Calculated properties

1. H-terminated Si(100)-(2×1) (one H per dimer atom), O atom (in C3CoNO4; bonded to C; one of 3 alike) of reacted Co(CO)3(NO) (inserted into a surface Si-Si bond), surface coverage 0.85 nm⁻²: r²SCAN+rVV10 (remark: other products may be lower) bond length d(O-C) 1.14 Å, Δz above the uppermost heavy atom of the adsorbate-free surface 4.1 Å
2. w-GaN:Lu with Lu at 33.3% of cation sites, (0001) film, ε_xx = ε_yy = -2%, single SQS cell (Ga32Lu16N48): r2SCAN (remark: the same calculation in HSE06 missed its lab check) calculated electronic band gap (counting any defect levels) 2.56 eV